Calculated properties

CsK3Se2 (P-4m2, no. 115); DFT-PBEsol; static permittivity 6.8
Al4GaP5 (I-4, no. 82), +0.5% biaxial strain parallel to (110); DFT-PBEsol; static permittivity 11.0
BaGeO3 (R-3), +0.5% biaxial strain in the (11-20) plane; DFT-PBEsol; static permittivity 15.6
BaHN (I4mm); r2SCAN+D3(BJ); static permittivity 17.1
AlBGa3P5 (R3m, no. 160); DFT-PBEsol (remark: doubtful); static permittivity 11.8
Li2H4O2BrI (Pmm2); DFT (LDA); static permittivity 11.4
Ag2S2Sr (P-3m1, no. 164); DFT-PBEsol (remark: doubtful); static permittivity 15.1
CdSSeZn (Cm, no. 8); DFT (r2SCAN); static permittivity 9.3
TeZn, shear strain of +6.75% between the [001] and [110] directions; DFT (LDA) (remark: doubtful); static permittivity 11.5 [experiment: unstrained TeZn (zincblende, F-43m): static permittivity = 10.1 (single crystal)]
Ga2LuN5Sc2 (R-3m, no. 166); DFT-PBEsol; static permittivity 47.2
K2RbSc3Se6 (Cm, no. 8); DFT (r2SCAN); static permittivity 13.6
MgSSeZn (P1, no. 1), -1.2% biaxial strain parallel to (001); DFT (r2SCAN); static permittivity 9.0
SrCdO2 (R-3m); DFT-PBEsol; static permittivity 18.7
CaCu2SiS4 (I-42m), +1.6% uniaxial strain along [100]; r2SCAN+D3(BJ); static permittivity 10.4
chalcopyrite AgAlS2 (I-42d, no. 122), external pressure of 1 GPa; DFT-PBEsol; static permittivity 8.2
Ca5SrTe6 (C2/m, no. 12); DFT-PBEsol; static permittivity 12.4
Ca3GeO8Sr3 (C2/m, no. 12), -1.5% biaxial strain parallel to (001); DFT (r2SCAN); static permittivity 16.2
CaO4W (I4_1/a, no. 88); DFT-PBEsol; static permittivity 11.5 [experiment: static permittivity = 10 (ceramic, microwave frequency)]
Na2YBiTe3Se (Pm), +1% biaxial strain in the (010) plane; DFT-PBEsol; static permittivity 22.7
Ca2NI (P63/mmc), +3% biaxial strain in the (10-10) plane; r2SCAN+D3(BJ)-ATM; static permittivity 14.9
La6MoO12 (R-3, no. 148); DFT (r2SCAN); static permittivity 31.5
cubic O2Zr; DFT (r2SCAN); static permittivity 39.8 [experiment: static permittivity = 29.3 (cubic)]
Rb2SCl6 (Fm-3m), -0.5% uniaxial strain along [111]; PBEsol+D3(BJ); static permittivity 8.1
LuO6SbTi (P312, no. 149); DFT (r2SCAN); static permittivity 20.3